Calculated properties

## [Ga(C2H7NO)(OH)(H2O)3]2+ cation in aqueous media, octahedral, singlet, ligand bound by 1 alcohol OH and 1 amine N, protonated at coordinated alcohol O; ligand, in any protonation state: ethanolamine
B3LYP-D4/C-PCM with 12 explicit outer waters results
average bond distance between Ga and the amine N of the ligand: 2.073 angstrom
mean bond length from Ga to the ligand's alcohol OH: 2.083 Å
average Ga–OH bond length: 1.907 angstrom
average Ga–OH₂ bond length: 2.024 angstrom
number of solute–outer water hydrogen bonds with the solute as donor: 8
no. of H-bonds accepted from outer H₂O: 2